{"formula": "Hf3V2Se9Te", "sg": "P3m1, no. 156", "case": "Nb on the vanadium site (next to 6 Se), site fraction 1/6", "xc": "rVV10", "density of states N(E) averaged over approximately E_F ± 0.4 eV [states/eV per atom]": 0.397, "spin polarisation of the electronic states near the Fermi level [%]": 59.33, "net spin magnetic moment per cell [Bohr magnetons]": 6.422, "maximum local spin moment [Bohr magnetons]": 1.524}
{"formula": "ZrAuIn", "sg": "P-62m", "case": "(10-10) surface, 6.2 Å film", "xc": "LDA", "density of states N(E) averaged over approximately E_F ± 0.2 eV [states/eV per atom]": 1.048}
{"formula": "RuIrCu", "sg": "P4/nmm", "case": "(101) surface, 10.4 Å film", "xc": "SG4", "E_vac − E_F [eV]": 4.64}
{"formula": "BaInGaO4", "sg": "Imma, no. 74", "xc": "PBEsol+D3", "remark": "doubtful: it includes the strain energy of another functional's geometry", "formation energy [eV atom⁻¹]": -2.16}
{"formula": "HfPt3S8", "sg": "C2/m", "xc": "HSE06+D3", "V/N [Å3/atom]": 20.4}
{"formula": "ZrNbAlC", "sg": "P6_3mc, no. 186", "case": "Ga on the Al site, site fraction 1/8", "xc": "HSE06", "density of states N(E) averaged over approximately E_F ± 0.4 eV [states/eV per atom]": 0.265}
{"formula": "NiCu3", "sg": "P-6m2, no. 187", "case": "(11-20) surface plane, thickness t = 7.5 Å", "xc": "HSE06", "remark": "doubtful: it includes the strain energy of another functional's geometry", "γ_surf [J/m2]": 1.38}
{"formula": "PbPo", "sg": "Fm-3m, no. 225", "case": "(001) surface plane, thickness t = 9.9 Å", "xc": "HSE12s", "valence band maximum below the vacuum level [eV]": 4.69}
{"formula": "SrSnO3", "sg": "Cmcm, no. 63", "case": "(110) surface plane, thickness t = 12.2 Å", "xc": "r2SCAN+D3(BJ)", "EA [eV]": 2.60}
{"formula": "ZrNb2MoN4", "sg": "P3m1, no. 156", "case": "(11-20) surface plane, thickness t = 6.0 Å", "xc": "LDA", "density of states N(E) averaged over approximately E_F ± 0.2 eV [states/eV per atom]": 0.602}
{"formula": "MgSc3Zn", "sg": "Cmcm", "case": "(010) surface, 9.5 Å film", "xc": "PET-OMat-S (machine-learned potential)", "γ_surf [J/m2]": 1.06}
{"formula": "MgTa4Rh5", "sg": "P4/mmm", "case": "(110) surface, 8.2 Å film", "xc": "MS-PBEl", "E_vac − E_F [eV]": 4.40}